Computed values

Compound & Functional & Remark & Result \\
\hline
non-crystalline B$_{0.58}$Ge$_{0.18}$Si$_{0.18}$Zn$_{0.06}$O$_{1.65}$ & r2SCAN+rVV10 & a learned potential made the glass; the cells have voids & c$_v$ (harmonic, 500 K) 0.912 J g⁻¹ K⁻¹; c$_v$ (harmonic, 600 K) 0.979 J g⁻¹ K⁻¹ \\
non-crystalline In$_{0.87}$Ge$_{0.13}$O$_{1.57}$ & r2SCAN+rVV10 & a learned potential made the glass & c$_v$ (harmonic, 500 K) 0.431 J g⁻¹ K⁻¹; c$_v$ (harmonic, 600 K) 0.443 J g⁻¹ K⁻¹ \\
non-crystalline B-N-Si (15 at.% N and 10 at.% Si, balance B, 2.677 g/cc) & r2SCAN+rVV10 & a learned potential made the glass & c$_v$ (harmonic, 100 K) 0.162 J g⁻¹ K⁻¹; c$_v$ (harmonic, 150 K) 0.362 J g⁻¹ K⁻¹; c$_v$ (harmonic, 200 K) 0.578 J g⁻¹ K⁻¹; c$_v$ (harmonic, 250 K) 0.782 J g⁻¹ K⁻¹; c$_v$ (harmonic, 300 K) 0.961 J g⁻¹ K⁻¹; c$_v$ (harmonic, 400 K) 1.24 J g⁻¹ K⁻¹ \\
non-crystalline Al$_{0.5}$B$_{0.5}$O$_{1.5}$ & r2SCAN+rVV10 & a learned potential made the glass & c$_v$ (harmonic, 500 K) 1.11 J g⁻¹ K⁻¹; c$_v$ (harmonic, 600 K) 1.19 J g⁻¹ K⁻¹ \\
non-crystalline silicon lanthanum oxynitride (La/(Si+La) = 0.37, N/(N+O) = 0.22) & r2SCAN+rVV10 & a learned potential made the glass & c$_v$ (harmonic, 100 K) 0.191 J g⁻¹ K⁻¹; c$_v$ (harmonic, 150 K) 0.282 J g⁻¹ K⁻¹; c$_v$ (harmonic, 200 K) 0.355 J g⁻¹ K⁻¹; c$_v$ (harmonic, 250 K) 0.414 J g⁻¹ K⁻¹; c$_v$ (harmonic, 300 K) 0.462 J g⁻¹ K⁻¹; c$_v$ (harmonic, 400 K) 0.532 J g⁻¹ K⁻¹ \\
amorphous Ge21P6Se65S8 & r2SCAN+rVV10 & a learned potential made the glass & c$_v$ (harmonic, 500 K) 0.342 J g⁻¹ K⁻¹; c$_v$ (harmonic, 600 K) 0.345 J g⁻¹ K⁻¹ \\
non-crystalline As$_{0.14}$Te$_{0.54}$S$_{0.32}$ & r2SCAN+rVV10 & a learned potential made the glass & c$_v$ (harmonic, 100 K) 0.201 J g⁻¹ K⁻¹; c$_v$ (harmonic, 150 K) 0.232 J g⁻¹ K⁻¹; c$_v$ (harmonic, 200 K) 0.249 J g⁻¹ K⁻¹; c$_v$ (harmonic, 250 K) 0.258 J g⁻¹ K⁻¹; c$_v$ (harmonic, 300 K) 0.264 J g⁻¹ K⁻¹; c$_v$ (harmonic, 400 K) 0.270 J g⁻¹ K⁻¹ \\
non-crystalline boron-carbon-hydrogen (33 at.% B, 42 at.% C and 25 at.% H, 2.004 g/cc) & r2SCAN+rVV10 & a learned potential made the glass & c$_v$ (harmonic, 500 K) 1.70 J g⁻¹ K⁻¹; c$_v$ (harmonic, 600 K) 1.91 J g⁻¹ K⁻¹ \\
non-crystalline Ga$_{0.22}$Ge$_{0.25}$Te$_{0.53}$ & r2SCAN+rVV10 & a learned potential made the glass & c$_v$ (harmonic, 100 K) 0.188 J g⁻¹ K⁻¹; c$_v$ (harmonic, 150 K) 0.216 J g⁻¹ K⁻¹; c$_v$ (harmonic, 200 K) 0.228 J g⁻¹ K⁻¹; c$_v$ (harmonic, 250 K) 0.234 J g⁻¹ K⁻¹; c$_v$ (harmonic, 300 K) 0.238 J g⁻¹ K⁻¹; c$_v$ (harmonic, 400 K) 0.242 J g⁻¹ K⁻¹ \\
amorphous Ge40Sb9Te51 & r2SCAN+rVV10 & a learned potential made the glass & c$_v$ (harmonic, 500 K) 0.235 J g⁻¹ K⁻¹; c$_v$ (harmonic, 600 K) 0.236 J g⁻¹ K⁻¹ \\
non-crystalline silicon strontium oxynitride (Sr/(Si+Sr) = 0.16, N/(N+O) = 0.73) & r2SCAN+rVV10 & a learned potential made the glass & c$_v$ (harmonic, 500 K) 0.812 J g⁻¹ K⁻¹; c$_v$ (harmonic, 600 K) 0.865 J g⁻¹ K⁻¹ \\
a-Co$_{0.39}$Fe$_{0.21}$Zr$_{0.17}$B$_{0.23}$ & r2SCAN meta-GGA & a learned potential made the glass & c$_v$ (harmonic, 100 K) 0.218 J g⁻¹ K⁻¹; c$_v$ (harmonic, 150 K) 0.302 J g⁻¹ K⁻¹; c$_v$ (harmonic, 200 K) 0.352 J g⁻¹ K⁻¹; c$_v$ (harmonic, 250 K) 0.385 J g⁻¹ K⁻¹; c$_v$ (harmonic, 300 K) 0.406 J g⁻¹ K⁻¹; c$_v$ (harmonic, 400 K) 0.432 J g⁻¹ K⁻¹ \\